When CaBiO2Br in #11 is calculated with r2SCAN+rVV10, the magnetization M is 0.00 μB/atom.